amorphous HfO2 with 6.7 OH per nm², reaction [C4H9O3P]H* + Hf(OtBu)4 → [C4H9O3P]Hf(OtBu)3* + tBuOH (Hf(OtBu)4 = tetrakis(tert-butoxo)hafnium) at a full inhibitor layer of butylphosphonic acid (bound by BuPO3H2 + OH* → PC4H10O3* + H2O; 3.3 per nm²), less one molecule per cell,, 1.19 nm² cell
functional: r2SCAN+rVV10
remark: not checked against measurements; one patch of a glass that a learned potential made
transition-state energy (relative to the separated reactants): -0.48 eV

a-SiO$_{2}$ with a surface OH coverage of 4.1 per nm², reaction [C4H9O3P]H* + MoOCl4 → [C4H9O3P]MoOCl3* + HCl at a full inhibitor layer of butylphosphonic acid (bound by BuPO3H2 + OH* → PC4H10O3* + H2O; 3.4 per nm²), less one molecule per cell,, 1.45 nm² cell
functional: r2SCAN+rVV10
remark: not checked against measurements; from a constrained structure, not a true saddle; one patch of a glass that a learned potential made; the products lie above the transition state; the slab has a lower form
transition-state energy (relative to the separated reactants): -0.04 eV

NH$_{2}$/NH-terminated amorphous Si$_{3}$N$_{4}$ (4.3 NH$_{2}$/nm², 4.3 NH/nm²), reaction N-H* + MoO2Cl2 → N-MoO2Cl* + HCl at a full inhibitor layer of hexafluoroacetylacetone (enol) (bound by Hhfac + NH2* → C5HO2F6* + NH3; 1.7 per nm²), 1.16 nm² cell
functional: r2SCAN+rVV10
remark: not checked against measurements; its edge-sharing tetrahedra may be unusually reactive; one patch of a glass that a learned potential made; the slab has a lower form
transition-state energy (relative to the separated reactants): 0.47 eV
activation barrier (from the adsorbed state): 0.95 eV
reaction energy (from the separated reactants to the adsorbed products): 0.14 eV
reaction energy (from the separated reactants to the separated products): 0.40 eV

Si(100)-(2×1), with one H on each dimer atom, reaction Si-H* + MoO2Cl2 → Si-MoO2Cl* + HCl (with one of its O inserted into a bond of the surface), 1.18 nm² cell
functional: HSE06-D3(BJ)//r2SCAN+rVV10
remark: r2SCAN+rVV10 missed its lab check on barriers; a spin crossing wasn't calculated; a structure isn't fully relaxed; other bonds change too; the saddle may be that of another motion
transition-state energy (relative to the separated reactants): 0.43 eV
largest barrier from a minimum on the path itself: 1.03 eV

bare (110) face of molybdenum, reaction Mo(cht)(CO)3 → Mo(cht)(CO)2* + CO* (Mo(cht)(CO)3 = tricarbonyl(cycloheptatriene)molybdenum) at a full inhibitor layer of butanethiol (bound by BuSH → C4H9S* + ½ H2; 5.9 per nm²), less one molecule per cell,, 1.54 nm² cell
functional: rev-vdW-DF2//r2SCAN+rVV10
remark: not checked against measurements; a higher saddle may lie on the way; from a constrained structure, not a true saddle; other bonds change too; the inhibitors move aside, over an unknown barrier; the top may be a constrained point on the way into the layer
transition-state energy (relative to the separated reactants): 1.93 eV
shift of the transition-state energy by the inhibitor (inhibited less uninhibited surface, each at its best site): 6.87 eV

bare Ru(0001), reaction [C4H9S]* + Hf(NMe2)4 → NMe2* + [C4H9S]Hf(NMe2)3 (Hf(NMe2)4 = tetrakis(dimethylamido)hafnium) at a full inhibitor layer of butanethiol (bound by BuSH → C4H9S* + ½ H2; 5.7 per nm²), less one molecule per cell,, 1.57 nm² cell
functional: r2SCAN+rVV10
remark: not checked against measurements; from a constrained structure, not a true saddle
transition-state energy (relative to the separated reactants): 3.69 eV
activation barrier (from the adsorbed state): 4.35 eV

a-Al$_{2}$O$_{3}$ with a surface OH coverage of 7.2 per nm², reaction O-[C4H12NSi]* + HfCl4 → O-HfCl3* + [C4H12NSi]Cl at a full inhibitor layer of bis(dimethylamino)dimethylsilane (bound by SiMe2(NMe2)2 + H* → SiC4H12N* + C2H7N; 1.8 per nm²), less one molecule per cell,, 1.11 nm² cell
functional: ωB97M-V//r2SCAN+rVV10
remark: not checked against measurements; an unconfirmed saddle; one patch of a glass that a learned potential made; the slab has a lower form
transition-state energy (relative to the separated reactants): -0.18 eV
activation barrier (from the adsorbed state): 2.72 eV

hydroxylated wurtzite ZnO(0001), with 5.6 bridging OH per nm², reaction O-H* + HfCl4 → O-HfCl3* + HCl, 1.08 nm² cell
functional: HSE06-D3(BJ)//r2SCAN+rVV10
remark: r2SCAN+rVV10 missed its lab check on barriers; other bonds change too; the polar slab has an unscreened field
transition-state energy (relative to the separated reactants): -3.13 eV
largest barrier from a minimum on the path itself: 1.53 eV

a-SiCN:H (39 at.% H, Si$_{36}$N$_{22}$C$_{28}$H$_{54}$), reaction Si-C + CH3OH → Si-OCH3 + H-C of one molecule with one Si-C bond, at one 1.89 Å bond picked for a low product, with the attacked Si bonded to 1 H, 1 N and 2 C, and the leaving C to 1 H and 3 Si at angles of 90°, 110° and 146° to the bond
functional: r2SCAN+rVV10
remark: barely checked against measurements; the glass is a bond-switching model; probably about 0.2 eV too low, to judge by coupled cluster on molecules
transition-state energy (relative to the free gas and the empty glass): 1.14 eV
activation barrier (from the molecule's lowest state beside the bond): 1.73 eV

clean C54-TiSi$_{2}$(001) surface, reaction Si-[C3H9Si]* + Hf(NMe2)4 → Si-Hf(NMe2)3* + [C3H9Si]NMe2* (Hf(NMe2)4 = tetrakis(dimethylamido)hafnium) at a full inhibitor layer of (dimethylamino)trimethylsilane (bound by SiMe3(NMe2) → SiC3H9* + C2H6N*; 1.3 per nm²), 1.57 nm² cell
functional: rev-vdW-DF2//r2SCAN+rVV10
remark: not checked against measurements; other bonds change too; the slab has a lower form
transition-state energy (relative to the separated reactants): 1.38 eV
activation barrier (from the adsorbed state): 2.01 eV
reaction energy (from the separated reactants to the adsorbed products): -0.27 eV

hydroxylated monoclinic ZrO2(-111), with 4.5 bridging OH per nm², reaction [C5H13O2Si]* + HfCl4 → Cl* + [C5H13O2Si]HfCl3* at a full inhibitor layer of trimethoxy(propyl)silane (bound by Si(nPr)(OMe)3 + H* → SiC5H13O2* + CH4O; 2.3 per nm²), 1.33 nm² cell
functional: HSE06-D3(BJ)//r2SCAN+rVV10
remark: not checked against measurements; from a constrained structure, not a true saddle; the constraint may raise the top
transition-state energy (relative to the separated reactants): 0.49 eV
activation barrier (from the adsorbed state): 1.05 eV

bare (110) face of tungsten, reaction HfCl4 → HfCl3* + Cl* at a full inhibitor layer of trimethoxy(phenyl)silane (bound by SiPh(OMe)3 → SiC9H13O3* + ½ H2; 1.3 per nm²), 1.48 nm² cell
functional: r2SCAN+rVV10
remark: not checked against measurements
transition-state energy (relative to the separated reactants): -1.23 eV
activation barrier (from the adsorbed state): 0.41 eV
shift of the transition-state energy by the inhibitor (inhibited less uninhibited surface, each at its best site): 1.79 eV
reaction energy (from the separated reactants to the adsorbed products): -2.55 eV

clean TiN (100) facet, reaction [C2H3O2]* + Mo(NtBu)2(NMe2)2 → NMe2* + [C2H3O2]Mo(NtBu)2(NMe2)* (Mo(NtBu)2(NMe2)2 = bis(tert-butylimido)bis(dimethylamido)molybdenum) at a full inhibitor layer of acetic acid (bound by AcOH → C2H3O2* + ½ H2; 5.6 per nm²), 1.78 nm² cell
functional: optB88-vdW//r2SCAN+rVV10
remark: not checked against measurements; from a constrained structure, not a true saddle
transition-state energy (relative to the separated reactants): 3.17 eV

amorphous SiOC (9 at.% C, no H, modeled as Si$_{42}$C$_{10}$O$_{64}$), reaction Si-C + H2O → Si-OH + H-C of one molecule with one Si-C bond, at one 2.05 Å bond picked for a low transition state, with the attacked Si bonded to 2 O and 2 C, and the leaving C to 4 Si at angles of 100°, 101° and 113° to the bond
functional: r2SCAN on r2SCAN+rVV10 geometries
remark: barely checked against measurements; the glass is a bond-switching model; probably about 0.2 eV too low, to judge by coupled cluster on molecules
transition-state energy (relative to the free gas and the empty glass): 0.52 eV
activation barrier (from the molecule's lowest state beside the bond): 0.77 eV

Si$_{30}$C$_{10}$O$_{55}$H$_{30}$ supercell representing OSG (SiCOH) with 1 terminal methyl per 3 Si, reaction Si-O + HF → Si-F + H-O of one molecule with one Si-O bond, lowest found in a search over such bonds
functional: r2SCAN+rVV10
remark: barely checked against measurements; the glass is a bond-switching model; probably about 0.2 eV too low, to judge by coupled cluster on molecules
transition-state energy (relative to the free gas and the empty glass): 0.51 eV

bare (0001) face of cobalt, reaction CoCp2 → Co(C5H5)* + C5H5* (CoCp2 = bis(cyclopentadienyl)cobalt) at a full inhibitor layer of aniline (bound by aniline → C6H6N* + ½ H2; 2.0 per nm²), 1.47 nm² cell
functional: rev-vdW-DF2//r2SCAN+rVV10
remark: not checked against measurements; a surface atom is drawn up, over an unknown barrier; from a constrained structure, not a true saddle; the true top may be higher
transition-state energy (relative to the separated reactants): 2.24 eV
shift of the transition-state energy by the inhibitor (inhibited less uninhibited surface, each at its best site): 3.10 eV

a-TiO$_{2}$ with a surface OH coverage of 4.1 per nm², reaction O-H* + MoCl5 → O-MoCl4* + HCl at a full inhibitor layer of acetylacetone (enol) (bound by Hacac + OH* → C5H7O2* + H2O; 2.0 per nm²), less one molecule per cell,, 1.46 nm² cell
functional: r2SCAN+rVV10
remark: not checked against measurements; one patch of a glass that a learned potential made
transition-state energy (relative to the separated reactants): -0.99 eV
activation barrier (from the adsorbed state): 0.21 eV
shift of the transition-state energy by the inhibitor (inhibited less uninhibited surface, each at its best site): -0.01 eV
reaction energy (from the separated reactants to the adsorbed products): -1.28 eV
reaction energy (from the separated reactants to the separated products): -0.85 eV

vitreous Si$_{2}$N$_{2}$O, reaction Si-O + H2O → Si-OH + H-O of one molecule with one Si-O bond, at one 1.64 Å bond picked as typical, with the attacked Si bonded to 1 O and 3 N, and the leaving O to 2 Si at an angle of 114° to the bond
functional: r2SCAN+rVV10
remark: barely checked against measurements; a learned potential made the glass; probably about 0.2 eV too low, to judge by coupled cluster on molecules; the attacked bond doesn't fully break
transition-state energy (relative to the free gas and the empty glass): 1.99 eV

hydrogenated amorphous Si network (H$_{12}$Si$_{108}$) in which 10% of the atoms are H, reaction Si-Si + NH3 → Si-NH2 + H-Si of one molecule with one Si-Si bond, at one 2.37 Å bond picked as typical, with the attacked Si bonded to 4 Si, and the leaving Si to 4 Si at angles of 90°, 96° and 116° to the bond
functional: PBE0-D3(BJ) on r2SCAN+rVV10 geometries
remark: barely checked against measurements; a learned potential made the glass; some cells of the glass have a lower form; probably about 0.2 eV too low, to judge by coupled cluster on molecules; the highest of 2 saddles
transition-state energy (relative to the free gas and the empty glass): 2.47 eV